First-principles data

Calculations on WMoSTe2Se in No. 6 with DFT (LDA) (remark: doubtful: it includes the strain energy of another functional's geometry) yield a WMoSSe3–WMoSTe3 mixing energy (Pm endmembers as reference) of -0.179 meV atom⁻¹.